Computed values

Task: estimate the r2SCAN molecular dynamics result for one impact of a neutral 6.8 eV Xe atom on bare (111) face of Pt (projectile launched 45° from the normal, aimed to miss one top-layer platinum atom by 1.61 Å and another by 1.20 Å, 0 K substrate, depths taken from the highest host atom, negative above it) (remark: one trajectory, not a mean).
Answer: rise in potential energy 408.6 fs into the simulation 0.91 eV

Q: What does r2SCAN molecular dynamics give for one impact of a neutral 15 eV Ar atom on Si(100)-(2×1), with one F on each dimer atom (incident along the normal, aimed at a point 0.1 Å from the highest Si atom, on a line that passes 0.59 Å from F 1.5 Å above the top and 0.10 Å from Si at the top, slab at 0 K, depths below the host's highest atom, negative above it) (remark: one trajectory, not a mean)?
A: The rise in potential energy 1.3 fs into the simulation is -0.01 eV, the rise in potential energy 8.9 fs into the simulation is 0.12 eV, the rise in potential energy 16.7 fs into the simulation is 1.61 eV, the rise in potential energy 23.7 fs into the simulation is 5.20 eV, the rise in potential energy 25.8 fs into the simulation is 5.45 eV and the rise in potential energy 40.1 fs into the simulation is 2.30 eV.

Task: estimate the r2SCAN molecular dynamics result for the recoil ejection of W from the surface of bare (100) face of W (outermost tungsten atom, bonded to 9 W neighbors in the surface, launched outward along the normal with 8.911 eV, 0.80 nm² surface cell at 0 K, one trajectory).
Answer: rise in potential energy 192.06 fs into the simulation 7.75 eV and rise in potential energy 246.06 fs into the simulation 8.10 eV

Task: estimate the r2SCAN molecular dynamics result for the recoil ejection of OH from the surface of aminated monoclinic HfO2(001), with 3.8 bridging NH2 and 3.8 bridging OH per nm² (single 8.422 eV recoil event, entire OH fragment knocked perpendicularly away from the surface, initially held by 2 O–Hf bonds with its O atom 1.69 Å lower than the highest atom, lateral cell area 1.06 nm², 0 K).
Answer: rise in potential energy 51.53 fs into the simulation 5.85 eV, rise in potential energy 63.35 fs into the simulation 6.05 eV and rise in potential energy 75.2 fs into the simulation 6.25 eV

Task: estimate the r2SCAN molecular dynamics result for one impact of a neutral 25 eV Ne atom on bare Cu(111) (incident along the normal, aimed at a point 0.1 Å from the highest Cu atom, on a line that passes 0.10 Å from Cu at the top and 1.36 Å from Cu 2.1 Å below the top, slab at 0 K, depths below the host's highest atom, negative above it) (remark: the pseudopotentials make the closest collision's repulsion too low; one trajectory, not a mean).
Answer: rise in potential energy 30.9 fs into the simulation 4.43 eV, rise in potential energy 38.2 fs into the simulation 8.92 eV, rise in potential energy 45.5 fs into the simulation 7.07 eV, rise in potential energy 87.6 fs into the simulation 9.02 eV and rise in potential energy 169.9 fs into the simulation 8.12 eV

Q: What does r2SCAN molecular dynamics give for the recoil ejection of CH3 from the surface of α-cristobalite SiO2(101) with 2.4 OSiMe3 and 2.4 OH per nm² (recoil: 5.055 eV to whole CH₃, direction: outward normal, surface attachment: 1 C-Si bond, depth of group's C below highest atom: 1.00 Å, cell: 1.63 nm², temperature: 0 K, one trajectory)?
A: The rise in potential energy 6.68 fs into the simulation is 0.89 eV, the rise in potential energy 14.52 fs into the simulation is 2.09 eV, the rise in potential energy 24.44 fs into the simulation is 3.09 eV, the rise in potential energy 39.26 fs into the simulation is 3.80 eV, the rise in potential energy 58.76 fs into the simulation is 4.01 eV and the rise in potential energy 82.76 fs into the simulation is 4.19 eV.

Q: What does r2SCAN molecular dynamics give for one impact of a neutral 5 eV H atom on bare (110) face of Mo (arriving at 90° to the surface plane, directed at a point 0.1 Å from the highest molybdenum atom, line of approach 0.10 Å from top Mo and 1.47 Å from Mo 2.1 Å down from the top, target at 0 K, depths beneath the host's outermost atom, negative toward the vacuum) (remark: one trajectory, not a mean; leaves out the loss to the electrons, which may be larger)?
A: The rise in potential energy 10.5 fs into the simulation is -1.17 eV and the rise in potential energy 56 fs into the simulation is 0.15 eV.

Task: estimate the r2SCAN molecular dynamics result for one impact of a neutral 25 eV Ar atom on clean Si₀.₅Ge₀.₅(100) p(2x2) slab with tilted dimers (normal impact, in-plane distance from the aim point 0.80 Å for outermost-layer Ge and 1.81 Å for Ge at depth 1.5 Å, sample at 0 K, depths referenced to the topmost host atom, negative outward) (remark: one trajectory, not a mean).
Answer: rise in potential energy 35.9 fs into the simulation 4.11 eV, rise in potential energy 45.7 fs into the simulation 2.54 eV, rise in potential energy 74.6 fs into the simulation 6.85 eV, rise in potential energy 116 fs into the simulation 11.93 eV, rise in potential energy 143.8 fs into the simulation 14.60 eV and rise in potential energy 184.7 fs into the simulation 14.75 eV

Q: What does r2SCAN molecular dynamics give for the recoil ejection of SO from the surface of monolayer of MoS2, then modified (added O: 0.7 per nm²) (single 4.398 eV recoil event, entire SO fragment knocked perpendicularly away from the surface, initially held by 3 S–Mo bonds with its S atom 1.47 Å lower than the highest atom, lateral cell area 1.40 nm², 0 K)?
A: The rise in potential energy 14 fs into the simulation is 1.60 eV, the rise in potential energy 34.02 fs into the simulation is 3.55 eV, the rise in potential energy 91.02 fs into the simulation is 3.95 eV and the rise in potential energy 151.01 fs into the simulation is 3.67 eV.

Task: estimate the r2SCAN molecular dynamics result for the recoil ejection of H from the surface of β-Si3N4(0001) with 6.0 Cl and 6.0 NH per nm² (kick along the outward normal to the H atom, which has 1 H-N bond to the surface and lies 1.01 Å below the highest atom, 1.50 nm² cell at 0 K, one trajectory after a recoil of 5.4 eV).
Answer: rise in potential energy 43.84 fs into the simulation 5.02 eV

Q: What does r2SCAN molecular dynamics give for one impact of a neutral 14 eV Ar atom on graphite (0001) (projectile launched 45° from the normal, aimed to miss one top-layer carbon atom by 2.00 Å and another by 1.01 Å, 0 K substrate, depths taken from the highest host atom, negative above it) (remark: one trajectory, not a mean)?
A: The rise in potential energy 1.3 fs into the simulation is -0.03 eV, the rise in potential energy 9.2 fs into the simulation is 0.05 eV, the rise in potential energy 17.2 fs into the simulation is 0.47 eV, the rise in potential energy 25.3 fs into the simulation is 1.87 eV, the rise in potential energy 34.4 fs into the simulation is 4.76 eV and the rise in potential energy 38.6 fs into the simulation is 5.35 eV.

Task: estimate the r2SCAN molecular dynamics result for the recoil ejection of O from the surface of bare α-Al2O3(0001) (kick 25° from the outward normal at a random open azimuth to the O atom, which has 3 O-Al bonds to the surface and lies 0.14 Å below the highest atom, 1.37 nm² cell at 0 K, one trajectory after a recoil of 14.09 eV).
Answer: rise in potential energy 44.97 fs into the simulation 9.19 eV, rise in potential energy 55.71 fs into the simulation 10.26 eV, rise in potential energy 69.5 fs into the simulation 10.89 eV and rise in potential energy 86.57 fs into the simulation 10.98 eV